DFT results

1. YTaN2O [No. 26], (010) facet, film 18.4 angstroms in thickness: r²SCAN+D3(BJ) E_vac − E_CBM 2.61 eV